According to r2SCAN+rVV10, a cubic LiBC4N4(111) slab in #215 (remark: may be polar) has a surface energy per unit area of 0.46 J m-2.